Yb2SO (space group P4/mmm); DFT-PBE; electron effective mass: 0.35 m0
SnGeSi (space group P3m1); DFT-PBEsol; E_form: 0.10 eV/atom
In2Ga2AlAs5 (space group R3m), ordering with R3m symmetry, 14% of pairs unlike; DFT-r2SCAN; volume: 25.0 A^3/atom
Ga2Al3Sb5 (space group C2); HSE06@PBE; calculated band gap: 1.45 eV